DFT results

When gaseous SbH(NHMe)2⁺ (doublet, cation of: hydridobis(methylamido)antimony) is calculated with ωB97X-D3(BJ), the lowest Hirshfeld spin population on one methylamido ligand is 0.00 and the highest Hirshfeld spin population on one methylamido ligand is 0.90.
When gaseous PH(NHMe)2⁺ (doublet, cation of: bis(methylamino)phosphine) is calculated with ωB97X-D3(BJ), the lowest Hirshfeld spin population on one methylamido ligand is 0.11 and the highest Hirshfeld spin population on one methylamido ligand is 0.29.